First-principles data

According to r2SCAN, the (001) surface of CaSn [Cmcm] (ending in CaSn over CaSn) has a vacuum work function of 3.65 eV.